ωB97X-D3(BJ) run on gaseous Fe(O2CH)2⁺, sextet, cation of: bis(formato)iron finished: distance from the iron centre to a ligand oxygen atom = 1.944 Å, smallest oxygen–iron–oxygen angle = 68 degrees, largest ∠O–Fe–O = 134 degrees